First-principles data

Crystal & Symmetry & Method & Result \\
\hline
AuIn$_3$O$_6$ & #2 & DFT-r2SCAN & electron mass 19° off the c-axis 0.21 mₑ; m$_e$* at 11° from the (010) plane normal 0.24 mₑ; electron effective mass at 19° from the normal to the bc plane 0.29 mₑ \\
EuMg2Sb2 & P-3m1 & r²SCAN+rVV10 & effective mass of electrons in the (001) plane 0.20 mₑ; electron effective mass along c 10 mₑ \\
Na$_3$TlO$_2$ & #62 & DFT-r2SCAN & electron m* (∥ b) 0.62 mₑ; electron effective mass along c 0.66 mₑ; effective mass of electrons along the crystallographic a axis 1.1 mₑ \\
wollastonite-2M (calcium metasilicate) & - & DFT-r2SCAN & electron m* (∥ b) 0.49 mₑ; electron effective mass at 8° from the a axis 0.50 mₑ; electron effective mass at 8° from the normal to the ab plane 0.53 mₑ \\
MgAl$_2$Te$_2$Se$_2$ & #1 & r²SCAN+rVV10 & electron effective mass at 6° from [1$\bar{1}$0] 0.37 mₑ; electron effective mass at 3° from [110] 0.38 mₑ; electron effective mass at 5° from the normal to the ab plane 0.78 mₑ \\
CsCaRhF$_6$ & #74 & DFT-r2SCAN & effective mass of electrons along the crystallographic a axis 0.67 mₑ; electron effective mass along c 16 mₑ; electron m* (∥ b) 29 mₑ \\
TbCrTeO$_6$ & #163 & r²SCAN+U & effective mass of electrons in the (001) plane 0.88 mₑ; electron effective mass along c 1.1 mₑ \\
CaZr(PO$_4$)$_2$ & #12 & DFT-r2SCAN & electron m* (∥ b) 1.1 mₑ; electron mass 15° off the c-axis 2.9 mₑ; electron effective mass at 15° from the normal to the bc plane 3.5 mₑ \\
NaBiCo$_2$F$_8$ & #65 & r²SCAN+U & effective mass of electrons along the crystallographic a axis 22 mₑ \\
Gd4N2SeS2 & C2/m & DFT-r2SCAN & electron m* (∥ b) 0.49 mₑ; electron effective mass at 16° from the a axis 1.9 mₑ; electron effective mass at 16° from the normal to the ab plane 5.0 mₑ \\
C$_{13}$H$_{12}$F$_2$N$_2$O$_4$ & #7 & r²SCAN+rVV10 & electron effective mass at 5° from the a axis 2.6 mₑ; electron effective mass at 5° from the normal to the ab plane 6.0 mₑ \\
GaRhS3 & Pnma & DFT-r2SCAN & electron m* (∥ b) 0.64 mₑ; effective mass of electrons along the crystallographic a axis 1.0 mₑ; electron effective mass along c 4.4 mₑ \\
Li$_2$Sn(OH)$_6$ (lithium hexahydroxostannate) & #14 & DFT-r2SCAN & electron m* (∥ b) 0.48 mₑ; electron effective mass at 2° from the a axis 0.50 mₑ; electron effective mass at 2° from the normal to the ab plane 0.54 mₑ \\
SrYCuS$_3$ & #63 & DFT-r2SCAN & effective mass of electrons along the crystallographic a axis 0.39 mₑ; electron m* (∥ b) 0.93 mₑ; electron effective mass along c 1.1 mₑ \\
ScInO$_2$Cl$_2$ & #25 & r²SCAN+rVV10 & effective mass of electrons along the crystallographic a axis 0.45 mₑ; electron m* (∥ b) 0.52 mₑ; electron effective mass along c 0.78 mₑ \\
KTbMo$_2$O$_8$ & #60 & DFT-r2SCAN & electron effective mass along c 2.4 mₑ; effective mass of electrons along the crystallographic a axis 3.0 mₑ; electron m* (∥ b) 14 mₑ \\
BiSiTe3 & R-3 & r²SCAN+rVV10 & effective mass of electrons in the (001) plane 0.13 mₑ; electron effective mass along c 0.50 mₑ \\
C$_{17}$H$_{18}$N$_2$OS & #2 & r²SCAN+rVV10 & electron effective mass at 9° from [110] 2.7 mₑ; electron effective mass at 4° from [1$\bar{1}$0] 7.8 mₑ \\
C13H17N3O & P21 & r²SCAN+rVV10 & electron m* (∥ b) 4.0 mₑ; electron effective mass at 9° from the normal to the ab plane 18 mₑ \\
Cs$_2$CdF$_4$ & #139 & DFT-r2SCAN & effective mass of electrons in the (001) plane 0.49 mₑ; electron effective mass along c 0.53 mₑ \\
K$_2$NpO$_4$(O$_2$) & #12 & DFT-r2SCAN & electron mass 9° off the c-axis 14 mₑ; electron effective mass at 9° from the normal to the bc plane 24 mₑ \\
Ba$_3$Pb$_2$(BO$_3$)$_3$Br & #20 & DFT-r2SCAN & electron m* (∥ b) 1.6 mₑ; electron effective mass along c 3.7 mₑ; effective mass of electrons along the crystallographic a axis 25 mₑ \\
BaPdF$_4$ & #70 & DFT-r2SCAN & electron effective mass along c 4.7 mₑ; effective mass of electrons along the crystallographic a axis 8.5 mₑ; electron m* (∥ b) 12 mₑ \\
Pd2SnO6 & C2/m & r²SCAN+rVV10 & electron m* (∥ b) 1.1 mₑ; electron effective mass at 9° from the normal to the ab plane 1.1 mₑ; electron effective mass at 9° from the a axis 2.0 mₑ \\